Computed values

crystal & symmetry & case & theory & remark & result \\
\hline
CuScOSe & No. 129 & - & DFT (r2SCAN) & - & rms displacement at 298 K (Se, c) 0.087 Å; rms displacement at 298 K (Se, perpendicular to c) 0.105 Å \\
Zr$_{2}$TiPd$_{4}$As$_{4}$ & No. 6 & free holes & r²SCAN with spin–orbit coupling & The undoped crystal's own electrons and holes change the coefficient by 10 μV/K or more up to 10²⁰ per cm³ at 300 K, up to 10²¹ at 600 K and up to 10²¹ at 900 K, and the second set's often at heavier doping and lower temperature too. Those values, of which some even have their sign reversed, hang on the overlap, and on giving electrons and holes the same relaxation time. r2SCAN can close a real gap. HSE06 gives these bands no gap & Seebeck coefficient at 900 K (doping 1e+18 per cm³) 6 μV/K; Seebeck coefficient at 900 K (doping 1e+19 per cm³) 6 μV/K; Seebeck coefficient at 900 K (doping 1e+20 per cm³) 9 μV/K; Seebeck coefficient at 900 K (doping 1e+21 per cm³) 31 μV/K \\